PBE+D3 predicts that ordered Ba0.25Sr0.75Si2 (space group R32, #155) (remark: doubtful: it includes the strain energy of another functional's geometry) has an energy relative to the composition-weighted average of BaSi2 and SrSi2 in their P4332 forms of 2.11 meV per atom. r2SCAN+rVV10 gives ordered Ba0.5Sr0.5Si2 (space group C222_1, #20) an energy relative to the composition-weighted average of BaSi2 and SrSi2 in their P4332 forms of 2.558 meV per atom.